DFT results

According to HSE06+BSE, CsI3 in R-3m has a binding energy of the lowest zero-momentum exciton of 2.495 eV and a first bright exciton energy EX of 2.257 eV.
At the HSE06+BSE level, NbRb2O3F in I4mm shows a binding energy of the lowest zero-momentum exciton of 0.797 eV, a first bright exciton energy EX of 3.104 eV and a n_BSE(589 nm) of 2.047.
According to HSE06+BSE, wurtzite BeO in P63mc (-3.6% uniaxial strain along [1-100], other dimensions held) has a binding energy of the lowest zero-momentum exciton of 0.663 eV, a first bright exciton energy EX of 9.223 eV and a n_BSE(589 nm) of 1.788. Measurements on unstrained BeO (hexagonal, P63mc) find a refractive index of 1.719 (293 K). Measurements on unstrained BeO (wurtzite, P63mc) find an exciton binding energy of 175 meV, or 0.175 eV.
According to HSE06+BSE, Ba2CdF6 in I4/mmm (on the lattice of Ba2MgF6) has a binding energy of the lowest zero-momentum exciton of 0.895 eV, a first bright exciton energy EX of 6.726 eV and a n_BSE(589 nm) of 1.665.